We ran r²SCAN on beryllium sulfide (BeS) (space group P4_2/mnm, No. 136) and found that its hole mass (in the ab plane) is 0.59 m_e and its hole mass (along c) is 1.5 m_e.
When C24H16CoN10Se2 (space group P-1, No. 2) is calculated with r2SCAN+rVV10, the hole mass (at 16° from [111]) is 3.4 m_e, the hole mass (at 16° from [1−10]) is 3.7 m_e and the hole mass (at 7° from [11−1]) is 22 m_e.
When AgTlNaCl3 (space group P2_1/m, No. 11) is calculated with r2SCAN+rVV10, the hole mass (along c) is 1.1 m_e, the hole mass (along b) is 1.8 m_e and the hole mass (normal to the bc plane) is 49 m_e.
When VNa3Cl6 (space group C2, No. 5) is calculated with r2SCAN+U+rVV10, the hole mass (along b) is 4.8 m_e, the hole mass (at 10° from a) is 5.2 m_e and the hole mass (at 10° from the normal to the ab plane) is 17 m_e.
When Mg30CoSnO32 (space group P4/mmm) is calculated with r2SCAN+U, the hole mass (along c) is 1.6 m_e.
We ran r2SCAN+U on NiV2O10P2 (space group P2_1/c, No. 14) and found that its hole mass (along b) is 41 m_e.
When CsSb2 (space group C2/m) is calculated with r2SCAN+rVV10, the hole mass (at 2° from c) is 0.50 m_e, the hole mass (along b) is 1.4 m_e and the hole mass (at 2° from the normal to the bc plane) is 2.5 m_e.
We ran r²SCAN on LaAgS2O8 (space group P-1, No. 2) and found that its hole mass (at 5° from a) is 9.8 m_e, its hole mass (at 2° from the normal to the ac plane) is 33 m_e and its hole mass (at 6° from the normal to the ab plane) is 46 m_e.